Calculated properties

Calculations on Zr2VRu3Si3 (Amm2) with MACE-MPA-0 (machine-learned potential) yield a modulus of rigidity (Hill average) of 86.16 GPa and an isotropic Young's modulus in the Voigt–Reuss–Hill (VRH) scheme of 226.9 GPa.
With PET-OMAD-S (machine-learned potential), we obtain for L12 Ag3Au (Pm-3m) (on the lattice of Ag3In) a modulus of rigidity (Hill average) of 31.41 GPa, an isotropic Young's modulus in the Voigt–Reuss–Hill (VRH) scheme of 84.20 GPa, an elastic stiffness constant C11 of 117.2 GPa, an elastic stiffness constant C12 of 73.35 GPa, an elastic stiffness constant C44 of 39.94 GPa and a Hill-averaged Poisson ratio of 0.341.
With PET-OMat-S (machine-learned potential), we obtain for In5As2Sb3 (R3m) a modulus of rigidity (Hill average) of 18.53 GPa, an isotropic Young's modulus in the Voigt–Reuss–Hill (VRH) scheme of 48.11 GPa, an elastic stiffness constant C11 of 68.62 GPa, an elastic stiffness constant C12 of 28.51 GPa, an elastic stiffness constant C13 of 21.47 GPa and an elastic stiffness constant C33 of 78.22 GPa.
Calculations on wurtzite InSb (P63mc) with PET-MAD-S 1.6+D3(BJ) (machine-learned potential) yield a modulus of rigidity (Hill average) of 20.35 GPa, an isotropic Young's modulus in the Voigt–Reuss–Hill (VRH) scheme of 53.08 GPa, an elastic stiffness constant C11 of 75.10 GPa, an elastic stiffness constant C12 of 34.39 GPa, an elastic stiffness constant C13 of 24.86 GPa and an elastic stiffness constant C33 of 88.76 GPa. Measurements on InSb (F-43m) find a shear modulus of 23 GPa (isotropic average). Measurements on InSb (zincblende, F-43m) find a Young's modulus of 61.9 GPa (isotropic polycrystal average).
Calculations on Cd5Hg2S7 (R3m) with PET-OMat-S (machine-learned potential) yield a modulus of rigidity (Hill average) of 17.65 GPa, an isotropic Young's modulus in the Voigt–Reuss–Hill (VRH) scheme of 47.58 GPa, an elastic stiffness constant C11 of 81.76 GPa, an elastic stiffness constant C12 of 40.18 GPa, an elastic stiffness constant C13 of 34.89 GPa and an elastic stiffness constant C33 of 86.11 GPa.
Calculations on half-Heusler ScPtSb (F-43m) with DFT-PBE yield a modulus of rigidity (Hill average) of 53.87 GPa, an isotropic Young's modulus in the Voigt–Reuss–Hill (VRH) scheme of 139.4 GPa, an elastic stiffness constant C11 of 171.0 GPa, an elastic stiffness constant C12 of 83.60 GPa and an elastic stiffness constant C44 of 61.95 GPa.
With SevenNet-l3i5 (machine-learned potential), we obtain for Sr2RuSnO6 (P4/mmm) a modulus of rigidity (Hill average) of 74.99 GPa, an isotropic Young's modulus in the Voigt–Reuss–Hill (VRH) scheme of 193.3 GPa, an elastic stiffness constant C11 of 275.1 GPa, an elastic stiffness constant C12 of 92.59 GPa, an elastic stiffness constant C13 of 89.02 GPa and an elastic stiffness constant C33 of 282.1 GPa.
Calculations on Rb2BrI (P4/mmm) with DFT-PBE yield a modulus of rigidity (Hill average) of 5.69 GPa, an isotropic Young's modulus in the Voigt–Reuss–Hill (VRH) scheme of 14.80 GPa, an elastic stiffness constant C11 of 29.27 GPa, an elastic stiffness constant C12 of 3.68 GPa and an elastic stiffness constant C13 of 4.05 GPa.
Calculations on Ni7Al2Sn2 (P-6m2) with PET-OMat-S (machine-learned potential) yield a modulus of rigidity (Hill average) of 41.23 GPa, an isotropic Young's modulus in the Voigt–Reuss–Hill (VRH) scheme of 112.9 GPa, an elastic stiffness constant C11 of 237.8 GPa, an elastic stiffness constant C12 of 142.4 GPa, an elastic stiffness constant C13 of 70.24 GPa and an elastic stiffness constant C33 of 261.0 GPa.
Calculations on SnPb3Se2Te2 (C2/m) with PET-OMAD-S (machine-learned potential) yield a modulus of rigidity (Hill average) of 22.43 GPa, an isotropic Young's modulus in the Voigt–Reuss–Hill (VRH) scheme of 57.53 GPa, a Hill-averaged Poisson ratio of 0.282, a speed of sound (longitudinal, polycrystalline) of 3.058 km/s, a transverse acoustic velocity v_T in polycrystalline form of 1.685 km/s and a Debye temperature from elastic constants of 179.3 K.
With GFN1-xTB (tight binding), we obtain for In5GaP6 (P3m1) a modulus of rigidity (Hill average) of 27.11 GPa, an isotropic Young's modulus in the Voigt–Reuss–Hill (VRH) scheme of 71.92 GPa, an elastic stiffness constant C11 of 107.8 GPa, an elastic stiffness constant C12 of 50.06 GPa, an elastic stiffness constant C13 of 46.04 GPa and an elastic stiffness constant C33 of 121.5 GPa.
Calculations on Nb5Al2C3 (R-3m) with PET-OMAD-S (machine-learned potential) yield a modulus of rigidity (Hill average) of 110.8 GPa, an isotropic Young's modulus in the Voigt–Reuss–Hill (VRH) scheme of 273.6 GPa, an elastic stiffness constant C11 of 299.2 GPa, an elastic stiffness constant C12 of 87.24 GPa, an elastic stiffness constant C13 of 119.9 GPa and an elastic stiffness constant C33 of 300.6 GPa.
With PET-OMAD-S (machine-learned potential), we obtain for Al3P2As (P-3m1) a modulus of rigidity (Hill average) of 46.11 GPa, an isotropic Young's modulus in the Voigt–Reuss–Hill (VRH) scheme of 119.1 GPa, an elastic stiffness constant C11 of 154.9 GPa, an elastic stiffness constant C12 of 60.26 GPa, an elastic stiffness constant C13 of 71.59 GPa and an elastic stiffness constant C33 of 140.1 GPa.
Calculations on MgHgSeTe (R3m) with MACE-MPA-0 (machine-learned potential) yield a modulus of rigidity (Hill average) of 13.74 GPa, an isotropic Young's modulus in the Voigt–Reuss–Hill (VRH) scheme of 36.71 GPa, an elastic stiffness constant C11 of 61.63 GPa, an elastic stiffness constant C12 of 28.23 GPa, an elastic stiffness constant C13 of 23.06 GPa and an elastic stiffness constant C33 of 62.97 GPa.
With PET-OMAD-S (machine-learned potential), we obtain for Sn3GePb3 (Cm) a modulus of rigidity (Hill average) of 13.63 GPa, an isotropic Young's modulus in the Voigt–Reuss–Hill (VRH) scheme of 36.29 GPa, a Hill-averaged Poisson ratio of 0.331, a speed of sound (longitudinal, polycrystalline) of 2.774 km/s, a transverse acoustic velocity v_T in polycrystalline form of 1.395 km/s and a Debye temperature from elastic constants of 141.6 K.
With PET-OMat-S (machine-learned potential), we obtain for PbVCSn (P3m1) a modulus of rigidity (Hill average) of 28.21 GPa, an isotropic Young's modulus in the Voigt–Reuss–Hill (VRH) scheme of 73.69 GPa, an elastic stiffness constant C11 of 105.0 GPa, an elastic stiffness constant C12 of 42.09 GPa, an elastic stiffness constant C13 of 38.60 GPa and an elastic stiffness constant C33 of 122.7 GPa.
With PET-OMAD-S+D3(BJ) (machine-learned potential), we obtain for In3GaSe4 (P3m1) a modulus of rigidity (Hill average) of 13.40 GPa, an isotropic Young's modulus in the Voigt–Reuss–Hill (VRH) scheme of 35.78 GPa, an elastic stiffness constant C11 of 72.68 GPa, an elastic stiffness constant C12 of 28.40 GPa, an elastic stiffness constant C13 of 17.54 GPa and an elastic stiffness constant C33 of 57.17 GPa.
Calculations on Zn2SeTe (P3m1) with PET-OMat-S+D3(BJ) (machine-learned potential) yield a modulus of rigidity (Hill average) of 22.02 GPa, an isotropic Young's modulus in the Voigt–Reuss–Hill (VRH) scheme of 58.11 GPa, an elastic stiffness constant C11 of 84.90 GPa, an elastic stiffness constant C12 of 42.42 GPa, an elastic stiffness constant C13 of 30.41 GPa and an elastic stiffness constant C33 of 106.6 GPa.
Calculations on Mg2HgIn2Ga (Pm) with MACE-MPA-0 (machine-learned potential) yield a modulus of rigidity (Hill average) of 5.94 GPa, an isotropic Young's modulus in the Voigt–Reuss–Hill (VRH) scheme of 16.93 GPa, a Hill-averaged Poisson ratio of 0.426, a speed of sound (longitudinal, polycrystalline) of 2.636 km/s, a transverse acoustic velocity v_T in polycrystalline form of 0.949 km/s and a Debye temperature from elastic constants of 112.8 K.
With GFN1-xTB (tight binding), we obtain for InN (P-6m2) (remark: doubtful: the cell is unstable against strain in DFT) a modulus of rigidity (Hill average) of 23.35 GPa, an isotropic Young's modulus in the Voigt–Reuss–Hill (VRH) scheme of 65.34 GPa and a Hill-averaged Poisson ratio of 0.399.
Calculations on GeSi5 (P3m1) with DFT-PBEsol yield a modulus of rigidity (Hill average) of 60.41 GPa, an isotropic Young's modulus in the Voigt–Reuss–Hill (VRH) scheme of 148.0 GPa, an elastic stiffness constant C11 of 178.1 GPa, an elastic stiffness constant C12 of 50.36 GPa and an elastic stiffness constant C13 of 40.95 GPa.
Calculations on MgNiCr4O8 (F-43m) with rigid-ion Morse (force field) yield a modulus of rigidity (Hill average) of 73.38 GPa, an isotropic Young's modulus in the Voigt–Reuss–Hill (VRH) scheme of 194.9 GPa, an elastic stiffness constant C11 of 256.7 GPa, an elastic stiffness constant C12 of 154.3 GPa, an elastic stiffness constant C44 of 93.42 GPa and a Hill-averaged Poisson ratio of 0.328.
With SevenNet-0 (machine-learned potential), we obtain for MgSnAs2 (R3m) a modulus of rigidity (Hill average) of 12.74 GPa, an isotropic Young's modulus in the Voigt–Reuss–Hill (VRH) scheme of 34.50 GPa, an elastic stiffness constant C11 of 63.85 GPa, an elastic stiffness constant C12 of 35.76 GPa, an elastic stiffness constant C13 of 23.91 GPa and an elastic stiffness constant C33 of 61.98 GPa.
With PET-OMAD-S (machine-learned potential), we obtain for Hf2Si2PBr (P4mm) a modulus of rigidity (Hill average) of 82.53 GPa, an isotropic Young's modulus in the Voigt–Reuss–Hill (VRH) scheme of 201.3 GPa, an elastic stiffness constant C11 of 208.3 GPa, an elastic stiffness constant C12 of 84.16 GPa, an elastic stiffness constant C13 of 75.20 GPa and an elastic stiffness constant C33 of 191.6 GPa.